Simulation summary

pristine Si<sub>0.5</sub>Ge<sub>0.5</sub>(100) with buckled dimers in a p(2×2) arrangement, Cl atom (bonded to Si of the surface) of reacted BCl3 (split into BCl2 (on Ge) and Cl (on Si)), coverage 0.82 per nm² by r²SCAN on r²SCAN+rVV10 geometries (remark: one random arrangement of the alloy; other products may be lower) => Cl Bader charge (ground state) -0.77 e, Bader charge on Cl in the core-hole state, including the charge of the hole -0.03 e, ΔN<sub>Bader</sub> of the adsorbate (core-hole state minus ground state, overestimates charge transfer) 0.21
AlRu [Pm-3m], vacancy-mediated scandium diffusion, starting from Sc on Ru's site and a vacancy of Ru, whose lowest pair has Sc moved to Al's site by optB86b-vdW on r²SCAN geometries (remark: the same calculation in r2SCAN missed its lab check; an upper bound) => diffusion activation energy at constant vacancy concentration 2.01 eV
regular Si atom (as a self-trapping site) near the interface of SiO2 on Si(001) (model 3), 3.4 Å into the amorphous SiO2 from interface 2, at a site bonded to 4 O, Fermi level at the VBM of Si by HISS (remark: one site in one model; not checked against measurements) => relative formation energy at q = 0, referenced to the neutral site as built 0.00 eV
Ir(111), with a quarter layer of O in fcc hollows (2×2), band of the bend of CH bonded to two C and Pt (mixed with the C-C stretch of CH bonded to two C and Pt; the highest in wavenumber of 6 such; one mode per cell) at the reacting site after the step Pt(MeCp)Me3 → C9H15Pt* + H* (Pt(MeCp)Me3 dissociates at a C-H bond of the ring's methyl), 1.0 nm² cell by r²SCAN+rVV10 (remark: not checked against measurements; the product may have lower forms) => infrared intensity I<sub>⊥</sub> (per cell, field perpendicular to the surface plane) 0.1 km/mol
monoclinic HfO2 [P21/c], S on O's site next to interstitial H, on the O site with 3 Hf neighbours at a mean 2.08 Å, net spin 1 μB at charge +2 and 0 μB at charge +1 by DD-r²SCAN + one-dimensional multiphonon theory with HSE06 coupling (remark: it has rearranged away from the named sites; one charge is never the lowest (negative U); the host also self-traps holes; such values missed their lab check badly, and real capture can be far faster) => σ<sub>p</sub> (direct multiphonon, 300 K, q = +1) 4.9e-19 cm²
alpha-quartz GeO<sub>2</sub>, complex formed by fluorine on the oxygen site and yttrium on the germanium site (F<sub>O</sub>–Y<sub>Ge</sub>), charge +1, spin 1/2, about C1 symmetry, nucleus: Ge with 4 O at 1.73 to 1.80 Å, 1.8 Å from the atom with the most spin by HSE06 (remark: the isotropic part lacks core polarization) => ⁷³Ge hyperfine principal value A<sub>1</sub> (ordered by increasing magnitude) 21.1 MHz, germanium-73 hyperfine tensor eigenvalue with the middle absolute value 21.3 MHz, germanium-73 hyperfine interaction along the principal axis of strongest coupling 22.6 MHz
pristine tungsten (110) substrate, surface W atom (bonded to 10 W, and to Cl of the adsorbate; level with the adsorbate-free surface's top heavy atom; one of 7 alike) beside reacted WCl6 (split into Cl4W (on W) and 2 × Cl (on W)), coverage 0.88 per nm² by r²SCAN on r²SCAN+rVV10 geometries (remark: other products may be lower) => W Bader charge (ground state) 0.18 e, Bader charge on W in the core-hole state, including the charge of the hole -0.38 e, initial-state W 4f7/2 CLS range over like atoms (max − min) 0.16 eV
α-cristobalite SiO<sub>2</sub> (101) with silanol number α<sub>OH</sub> = 4.9 nm⁻² (single silanols), intact adsorbed InMe2(OiPr), coverage 0.61 per nm² by r²SCAN on r²SCAN+rVV10 geometries (remark: at best metastable, as a reacted form is lower) => adsorption-induced vacuum level shift ΔE<sub>vac</sub> (relative to the surface without adsorbate) -0.51 eV